DFT results

Task: estimate the HSE06 hybrid DFT result for PtSnS (P2_13).
Answer: formation energy per atom -0.7 eV per atom

Q: What does r2SCAN+rVV10 give for ordered KCdWTe2Br1.5Cl1.5 (P3)?
A: The formation energy per atom is -1.0 eV per atom.

When TaS2 (hexagonal) is measured, the formation enthalpy is -354 kJ/mol (298 K).
Q: What does rev-vdW-DF2 give for 4Hb-tantalum disulfide?
A: The formation energy per atom is -1.1 eV per atom.

Task: estimate the r2SCAN meta-GGA result for Ba4Si4O11 (P2_1).
Answer: formation energy per atom -3.1 eV per atom

Task: estimate the r2SCAN+U result for Rb2Cu2O3 (Ima2).
Answer: formation energy per atom -1.1 eV per atom

Task: estimate the optB86b-vdW result for YSbTe4 (Pccm).
Answer: formation energy per atom -0.6 eV per atom

Q: What does r2SCAN meta-GGA give for Zr3TiNi2 (Fd-3m)?
A: The formation energy per atom is -0.3 eV per atom.

Task: estimate the HSEsol result for CaTi2O5 (Cmcm).
Answer: formation energy per atom -3.3 eV per atom

Task: estimate the HSEsol result for CsAgZnTiS4 (P2).
Answer: formation energy per atom -1.1 eV per atom

As measured, CuFeS2 (I-42d) has a formation enthalpy of -190.4 kJ/mol, or -0.4933 eV/atom (tetragonal, 298 K).
Q: What does r2SCAN meta-GGA give for chalcopyrite copper iron sulfide?
A: The formation energy per atom is -0.5 eV per atom.

Task: estimate the r2SCAN meta-GGA result for Tl2Sb2O(PO4)2 (P2_1/c).
Answer: formation energy per atom -1.8 eV per atom

Task: estimate the r2SCAN+D4 result for PtSbTe3 (R-3m).
Answer: formation energy per atom -0.2 eV per atom

Q: What does r2SCAN meta-GGA give for AuAlSnTe4 (I-4)?
A: The formation energy per atom is -0.3 eV per atom.

Task: estimate the r2SCAN meta-GGA result for NbBeSi (P6_3/mmc).
Answer: formation energy per atom -0.4 eV per atom

Q: What does HSE06 hybrid DFT give for lead zirconate (Pbam) (spin polarization neglected)?
A: The formation energy per atom is -2.5 eV per atom.

Task: estimate the r2SCAN meta-GGA result for NiAsTe (P2_13).
Answer: formation energy per atom -0.2 eV per atom

Q: What does r2SCANh give for SrLaNiO4 (I4mm)?
A: The formation energy per atom is -2.7 eV per atom.

Q: What does HSE06+D3 give for ordered Mg0.5Cd0.5Cl2 (P2/m)?
A: The formation energy per atom is -1.7 eV per atom.

Task: estimate the r2SCAN+rVV10 result for Cd4SiAs4 (P2_1) (spin polarization neglected).
Answer: formation energy per atom -0.1 eV per atom

Q: What does r2SCAN meta-GGA give for MgTiRuSn (F-43m)?
A: The formation energy per atom is -0.3 eV per atom.

Q: What does r2SCAN meta-GGA give for Sn3W2O9 (P6_3/m)?
A: The formation energy per atom is -1.9 eV per atom.

Task: estimate the r2SCAN meta-GGA result for HfPd4Al (I4/mmm).
Answer: formation energy per atom -0.9 eV per atom

Q: What does r2SCAN+rVV10 give for AgMg2AlS4 (Cmmm)?
A: The formation energy per atom is -1.2 eV per atom.

Task: estimate the r2SCAN meta-GGA result for Li2BaY2Sc2Te6 (R-3m).
Answer: formation energy per atom -1.4 eV per atom